Computed values

We ran MS-PBEl on Nb2TaMo4 [R3m] and found that its calculated band gap is 0.00 eV.
We ran HSE06 on AlB3N4 [Pm, no. 6] (-1.5% strain along the [001] axis, no transverse cell relaxation) and found that its calculated band gap is 4.26 eV.
We ran DD-RSH-CAM on H4PbNCl3 [R3, no. 146] (under an applied pressure of 12 GPa) and found that its calculated band gap is 5.08 eV.
We ran r2SCAN+SOC on HfScIn [P4/nmm, no. 129] and found that its calculated band gap is 0.00 eV.
When LaPdPt4 [Cmmm, no. 65] is calculated with r²SCAN, the calculated band gap is 0.00 eV.
When Ca2PdNiZn [Imm2, no. 44] (under an applied pressure of 20 GPa) is calculated with vdW-DF-cx, the calculated band gap is 0.00 eV.
When MgPbSe2 [P-3m1] is calculated with HSE06, the calculated band gap is 1.08 eV.
We ran HSE06 on CsBi2F7 [Cmmm] (at 7.5 GPa) and found that its calculated band gap is 4.94 eV.
We ran HSE06 on MgCd3SeTe2S [Pm, no. 6] and found that its calculated band gap is 1.23 eV.
We ran AM05 on Sr2NbO4 [I4/mmm] and found that its calculated band gap is 0.00 eV.
We ran vdW-DF-cx on InGa3AsSb3 [Cm, no. 8] (under an applied pressure of 3 GPa) and found that its calculated band gap is 0.00 eV.
We ran TM on Cd4SnSe5 [I4/mmm] (on the lattice of Cd4SnS5) and found that its calculated band gap is 0.00 eV.